DFT results

compound; symmetry; system; theory; remark; result
molybdenum solute at the Σ3[1-10](112) symmetrical tilt grain boundary in body-centered cubic tungsten; -; one impurity atom per 0.74 nm²; GGA-PBEsol; the same calculation in r2SCAN missed its lab check; impurity segregation energy from substitutional solution in bulk tungsten, energetically most favourable site (negative if bound) -0.04 eV
an O vacancy with 2 Y in place of 2 Hf beside it near the interface of monoclinic HfO2(001) on amorphous SiO2; -; 0.7 Å into the monoclinic HfO2 from interface 1; HISS; "one site in one model; shallow levels aren't counted"; "stable charge state with the Fermi level at the VBM of monoclinic HfO2 0.00 e; most stable charge state with the Fermi level at the conduction-band minimum of monoclinic HfO2 -1 e"
HCOOH/Ru(10-15) precovered with dmbd at a density of 1.2 nm⁻²; -; 1.69 nm² cell, dmbd: 2,3-dimethylbutadiene; optB88-vdW//rev-vdW-DF2; "the same calculation in rev-vdW-DF2 missed its lab check on clean surfaces; an adsorbed state may be short-lived"; energy of adsorption (negative = exothermic) -1.33 eV
GaAl7N8; Cm; Bi on Al's site, an ordered alloy, on the 4b site with 4 N neighbours at a mean 1.89 Å; r²SCAN with HSE06 band edges; -; "E_ZPL (electron capture, initial charge +1) 2.64 eV; relaxation energy for electron capture in charge state +1 0.63 eV; mean energy of the phonons coupled to electron capture by a center of charge +1 83 meV; lower bound on the Huang–Rhys factor S for electron capture in charge state +1 7.6; configuration-coordinate crossing-point barrier for electron capture by the +1 charge state 1.62 eV; emission FWHM at room temperature for electron capture in charge state +1 0.56 eV"
fluorinated bixbyite In2O3(111), with 3.4 F per nm²; -; ligand transfer F* + Hacac → acac* + HF, which hands acac to a top In atom (originally bonded to 3 O and 3 F), 1.78 nm² cell; r²SCAN+rVV10; "not checked against measurements; the ligand ends on another atom"; reaction energy from the most strongly bound state found to the separated products 1.24 eV
amorphous indium gallium zinc oxide with an atomic ratio of In:Ga:Zn = 1:1:2; -; "O atom (bonded to 2 In and 2 Zn; 2.59 Å from the defect) at interstitial H (charge -1; as a hydroxyl; nearest metals Zn at 2.5 Å, Zn at 2.6 Å, Zn at 2.6 Å, Zn at 2.6 Å and In at 2.7 Å)"; HSE06 on r²SCAN geometries; "such values missed their lab check; a learned potential made the glass; it may ionize in a larger cell; metals trap two of the electrons, and in HSE06 such forms are almost never as stable as charge +1; includes a lasting rearrangement of the glass"; NQCC C_Q for ¹⁷O 1.75 MHz
In-Zn-O in the amorphous phase (In:Zn at. ratio 1:5); -; "O atom (bonded to 2 In and 2 Zn; 3.12 Å from the defect) at an O vacancy (charge 0; the missing O was bonded to 1 In and 3 Zn; nearest metals In at 2.1 Å, Zn at 2.2 Å, Zn at 2.5 Å, Zn at 2.7 Å and Zn at 3.1 Å)"; LAK on r²SCAN geometries; "such values missed their lab check; a learned potential made the glass; it may ionize in a larger cell"; NQCC C_Q for ¹⁷O 2.65 MHz
4H-SiC; -; Mg_Si–Mg_Si center, 4H polytype, charge +1, spin 5/2, on the hexagonal site of Si and the quasi-cubic site of Si, about Cs symmetry, nucleus: Mg with 4 C at 2.08 to 2.13 Å, part of the defect, 2.08 Å from the atom with the most spin, mean of 2 alike; DD-PBE0 on HSE06 geometries; -; "²⁵Mg nuclear quadrupole coupling constant -5.95 MHz; Voronoi spin population of the atom 0.131 electrons"
clean InP(111)A-2×2; -; "reaction H2S(g) → SH* + H* (dissociative adsorption; SH goes to the In atom and H to the P atom) at two bonded surface atoms (bare In and bare P), 1.80 nm² cell"; RPBE//r²SCAN+rVV10; not checked against measurements; "reactant adsorption energy (negative if bound) -0.05 eV; energy of reaction, from isolated reactants to product -0.60 eV"
amorphous indium gallium zinc oxide with an atomic ratio of In:Ga:Zn = 1:3:2; -; "Ga atom (bonded to 4 O; 3.37 Å from the defect) at an O vacancy with one H 3.9 Å away (charge -1; as H on metal; the missing O was bonded to 1 Ga and 3 Zn; the metals nearest to the vacant site are Ga at 1.6 Å, Zn at 1.6 Å, Ga at 2.0 Å, Ga at 3.2 Å and Ga at 3.3 Å)"; HSE06 on r²SCAN geometries; "such values missed their lab check; a learned potential made the glass; it may ionize in a larger cell; metals trap two of the electrons, and in HSE06 such forms are almost never as stable as charge +1"; C_Q(⁷¹Ga) -12.2 MHz
α-AlF3(01-12) at the hexacoordinated surface site; -; ligand transfer F* + AlH(CH3)2 → H* + AlF(CH3)2, which hands H to a top Al atom (originally bonded to 6 F), surface area of 1.92 nm² per cell; transition-state theory on ωB97M-V//r²SCAN+rVV10; "r2SCAN+rVV10 missed its lab check on barriers; a higher saddle may lie on the way; a lower path may exist; the products lie above the transition state"; "log10 k_forward (s⁻¹) from the initial state, 150 °C 0.8; log10 k_forward (s⁻¹) from the initial state, 250 °C 3.2; log10 k_forward (s⁻¹) from the initial state, 350 °C 4.8"
α-cristobalite SiO2(101) with a single-silanol density of 4.9 nm⁻²; -; reaction O-H* + SiMe4 → O-SiMe3* + CH4 (first ligand exchange), in-plane supercell area of 1.63 nm²; RPBE//r²SCAN+rVV10; r2SCAN+rVV10 missed its lab check on barriers; "transition-state energy above the adsorbed reactants 2.07 eV; transition-state energy relative to the separated reactants 2.30 eV; reverse barrier from the adsorbed products 3.20 eV; maximum rise in energy from any state to a later one on the full reaction and desorption profile 2.30 eV"
SiFCH3* → SiCH3* + F* on the Ni/Si-terminated NiSi(010) surface (lattice parameters b < a < c); -; -; harmonic transition-state theory on optB88-vdW//rev-vdW-DF2; the same calculation in rev-vdW-DF2 missed its lab check on barriers; "decadic logarithm of the forward rate coefficient in s⁻¹ at 200 °C 9.6; decadic logarithm of the forward rate coefficient in s⁻¹ at 300 °C 10.1; decadic logarithm of the forward rate coefficient in s⁻¹ at 400 °C 10.4; log10 of the reverse reaction rate per site in s⁻¹ at unit coverages and 300 °C 7.1"
aqueous cleavage of the Si-N bond of the silicon oxynitride cluster model Si(OSiH3)3-NHSiH3 by F⁻ with NH4⁺; -; 1 M pre-complexed etchant, +3 explicit H2O, associative route; PBE0-D3(BJ)/SMD//B3LYP-D4; "this method missed its lab check; ωB97M-V's Si-N barriers are far below those from measured etch rates"; "Gibbs free energy barrier at 25 °C (largest rise from the reactants or any preceding minimum) 54.2 kJ mol⁻¹; log10 of the per-bond transition state theory rate in s⁻¹ at 25 °C with 1 M preformed etchant complex 3.3"
2L BN (parallel stacking, Ab Bc → Ab Ca sliding); -; 8 GPa out-of-plane compression, bottom-to-top site notation, anions capitalized; rev-vdW-DF2; not checked against measurements; interlayer shear strength 840 MPa
amorphous InGaZnO4; -; "Zn atom (bonded to 4 O; 2.47 Å from the defect) at interstitial H (charge -1; as H on metal; nearest metals Zn at 1.6 Å, In at 1.9 Å, Zn at 2.5 Å, Ga at 3.5 Å and Ga at 3.5 Å)"; r²SCAN; "not checked against measurements; a learned potential made the glass; usually not the lowest form at this charge; without the cell's charged background, about 0.2 eV higher per unit of positive charge; with the core hole its sign may differ"; "initial-state Zn 1s core-level shift (CLS) from the mean Zn binding energy in the defect-free film 0.07 eV; initial-state Zn 1s core-level binding energy shift relative to the same atom in the defect-free structure -0.38 eV"
alpha-Al2O3; R-3c, #167; H_i–Si_Al center, N↑ − N↓ equivalent to 1 μB at q = +1 and 0 μB at q = 0, higher-lying local minimum at q = +1; r²SCAN; "one charge is never the lowest (negative U); such energies were too low in their lab check"; "vertical emission energy for radiative capture of an electron by the defect in charge state +1 1.11 eV; vertical electron photoionization energy of the defect in charge state 0 5.88 eV; vertical emission energy for radiative hole capture at charge state 0 1.27 eV; Franck-Condon photoionization energy for hole release from charge +1 6.04 eV"
Ti substituting for Si at the Σ5 (310)[001] symmetric tilt grain boundary in fluorite NiSi2; -; one solute atom per 0.92 nm²; r²SCAN; "not checked against measurements; the solute relaxes over 1 Å off that site"; minimum segregation energy over all sites, relative to a substitutional site in bulk NiSi2 (negative if bound) -0.72 eV
titanium diffusion along the Σ=13 (510)[001] symmetric tilt boundary of body-centred cubic Mo; -; -; GGA-PBEsol; the same calculation in r2SCAN missed its lab check; segregation energy relative to the most stable site in bulk Mo (negative = favourable) -0.06 eV
gas-phase dissociation SbCl3(thf)⁺ → SbCl2(thf)⁺ + Cl; -; thf: tetrahydrofuran; ωB97M-V//ωB97X-D3(BJ); not checked against measurements; reaction energy for dissociation at 0 K 0.74 eV
H interstitial in amorphous In-Sn-O (In:Sn = 9:1); -; -; HSE; "a learned potential made the glass; not checked against measurements; some of its traps are shallow in r2SCAN, and may ionise in a larger cell"; site-to-site standard deviation of the energy difference between the OH configuration with two adjacent trapped electrons and the hydride configuration (q = -1) 0.69 eV
glassy MgSiO3; -; one Ne atom, at one cell's bottleneck, in a ring of 3 Mg, 3 Si and 6 O atoms, centred 1.6 Å from the nearest atom of the undisturbed glass, closest contact Ne to Mg 2.13 Å; r²SCAN+rVV10; a learned potential made the glass; "hop length d over the migration barrier 6.1 Å; net displacement of the most displaced host atom in the barrier-crossing event 0.3 Å; single-hop migration barrier from the shallower site (coarser settings) 1.12 eV; migration energy Em for that individual jump from its deeper side, computed with coarser settings 2.00 eV"
bare rutile SnO2(110); -; band of the Sn-O stretch of O bonded to Mo and two Sn (3 modes per cell) at the reacting site after the step MoO2Cl2 → MoO2Cl* + Cl*, 1.3 nm² cell; r²SCAN+rVV10; "such values missed their lab check in r2SCAN+rVV10; the product may have lower forms; less sure, as it couples to atoms that were held"; "harmonic frequency ω of the band's lowest-frequency mode 454 1/cm; highest harmonic frequency in the band 517 1/cm; harmonic wavenumber ν̃ probed by a surface-normal electric field 498 1/cm; harmonic IR band position for light polarized parallel to the surface 484 1/cm"
amorphous indium gallium zinc oxide with an atomic ratio of In:Ga:Zn = 1:3:6; -; "O atom (neighbours Ga at 1.87 Å (which has 4 O), Ga at 1.88 Å (4 O), Zn at 2.00 Å (4 O); 3.69 Å from the defect) at interstitial H (charge -1; as H on metal; nearest metals Zn at 1.7 Å, Ga at 1.9 Å, Ga at 2.8 Å, In at 2.8 Å and Zn at 2.9 Å)"; r²SCAN; "not checked against measurements; a learned potential made the glass; usually not the lowest form at this charge; without the cell's charged background, about 0.2 eV higher per unit of positive charge; with the core hole its sign may differ"; "initial-state O 1s core-level shift (CLS) from the mean O binding energy in the defect-free film -0.27 eV; initial-state O 1s core-level binding energy shift relative to the same atom in the defect-free structure -0.34 eV"